Computed values

compound  symmetry  system  method  remark  result
monoclinic HfO₂  P2₁/c  O-site Te (Te_O), O site in a shell of 4 Hf, mean radius 2.20 Å, charge states +4 and +3 with net moments of 0 μB and 1 μB respectively  HISS  it has rearranged away from the named sites; one charge is never the lowest (negative U); an unsure charge correction  ΔQ (+4/+3) 3.88 amu^½ Å; maximum atomic displacement between charge states +4 and +3 0.26 angstrom
nitrogen vacancy near the interface of (0001)-oriented GaN with Al₂O₃  -  GaN side of interface 2, the N-face (0001̄) of GaN facing Al₂O₃, 3.5 Å in, 4 Ga neighbours  HSE06 hybrid DFT  one site in one model; this method missed its lab check; includes rebonding  ΔQ (+1/-1) 6.6 amu^½ Å
monoclinic InGaZnO₄  P2/m  vacancy–H defect pair (V_Ga–Hᵢ), cation-ordered cell, M = 0 μB at charge 0, M = 1 μB at charge -1, metastable structure in charge state 0  HISS  one charge is never the lowest (negative U); a lower electronic state was found; one charge would lose its carrier to a band  ΔQ (0/-1) 3.73 amu^½ Å; maximum atomic displacement between charge states 0 and -1 0.26 angstrom
α-quartz SiO₂  P3₂21  O interstitial (Oᵢ), total spin moment of 1 μB in the -1 charge state and 0 μB in the -2 charge state, with a metastable structure in the -2 charge state  r2SCAN meta-GGA  -  ΔQ (-1/-2) 3.96 amu^½ Å; maximum atomic displacement between charge states -1 and -2 0.58 angstrom
monoclinic Ga₂O₃  -  O-site As (As_O), O site in a shell of 4 Ga, mean radius 2.01 Å, charge states +4 and +3 with net moments of 1 μB and 0 μB respectively  DD-r²SCAN  it has rearranged away from the named sites; one charge is never the lowest (negative U); an unsure charge correction  ΔQ (+4/+3) 6.74 amu^½ Å; maximum atomic displacement between charge states +4 and +3 0.70 angstrom
β-Si₃N₄  -  Si interstitial (Siᵢ), M_tot = 0 μ_B at q = +2, M_tot = 1 μ_B at q = +1  HISS  -  ΔQ (+2/+1) 2.68 amu^½ Å; maximum atomic displacement between charge states +2 and +1 0.42 angstrom
alpha-GaN  -  W at an interstitial site (Wᵢ), total spin moment of 2 μB in the +2 charge state and 1 μB in the +1 charge state, with a metastable structure in the +2 charge state  HISS  -  ΔQ (+2/+1) 8.58 amu^½ Å; maximum atomic displacement between charge states +2 and +1 0.49 angstrom
interstitial H near the interface of HfO2/SiO2 on Si(110)  -  2.7 Å into the amorphous SiO2 from interface 3, the second interface of SiO2 with HfO2, bonded to 1 O at charge +1, bonded to 2 Hf at charge -1  HSE06 hybrid DFT  one site in one model; its depth differs with its charge; this method missed its lab check; includes rebonding  ΔQ (+1/-1) 13.2 amu^½ Å
monoclinic ordered Hf₀.₅Zr₀.₅O₂  Pc  Hf-site Co (Co_Hf), M_tot = 4 μ_B at q = -1, M_tot = 3 μ_B at q = -2  HISS  -  ΔQ (-1/-2) 2.15 amu^½ Å; maximum atomic displacement between charge states -1 and -2 0.18 angstrom
oxygen vacancy (V_O) close to the interface between amorphous Al₂O₃ and amorphous InGaZnO₄  -  4.2 Å from interface 2 in a-Al₂O₃, coordinated by 3 Al  HSE06 hybrid DFT  one site in one model; one charge is only metastable; not converged with the cell's size; a lower structure may be missing; this method missed its lab check; includes rebonding  ΔQ (+2/0) 17.9 amu^½ Å
diamond cubic Si  Fd3̄m  Cu substitutional (Cu_Si), M_tot = 1 μ_B at q = 0, M_tot = 0 μ_B at q = -1  HISS  the spin is unsure  ΔQ (0/-1) 2.97 amu^½ Å; maximum atomic displacement between charge states 0 and -1 0.21 angstrom
an N vacancy near the interface of Si3N4 on the polar faces of Al0.25Ga0.75N  -  0.8 Å into the Al0.25Ga0.75N from interface 2, the N face, (000-1), of Al0.25Ga0.75N against Si3N4, at a site bonded to 3 Ga + 1 Si  HSE06 hybrid DFT  one site in one model; this method missed its lab check; includes rebonding  ΔQ (+3/+1) 6.8 amu^½ Å